Formula & Symmetry & Functional & Remark & Energy of mixing from Ba3V2O8 and Sr3V2O8 in the R-3m structure [meV/atom] \\
\hline
Ba$_{2}$SrV$_{2}$O$_{8}$ & No. 166 & LDA & doubtful: it includes the strain energy of another functional's geometry & 17.28 \\
BaSr$_{2}$V$_{2}$O$_{8}$ & No. 160 & HSE06 & doubtful: the cell and its end members may not have kept one structure & 15.37 \\